{"formula": "bixbyite indium sesquioxide", "sg": "Ia3̄", "case": "Cr_{In}, charge +2, spin 1/2, on the In site with 6 O at a mean 2.19 Å, about C2 symmetry, nucleus: In with 6 O at 2.10 to 2.47 Å, 3.46 Å from the atom with the most spin, mean of 2 alike", "xc": "DD-PBE0 on HSE06 geometries", "indium-115 quadrupole coupling constant eQV_zz/h [MHz]": -107, "local spin population from Voronoi analysis [electrons]": 0.002}